Computed values

When La3Ag3Zn8 (space group Immm) is calculated with r²SCAN, the V/N is 20 Å^3/atom. When FrAgNpSe3 (space group Cmcm) is calculated with r2SCAN+rVV10, the V/N is 31 Å^3/atom.